Na26 Nb7 O32 Sc1 (space group #1) | DFT-r2SCAN | theoretical electronic band gap: 3.17 eV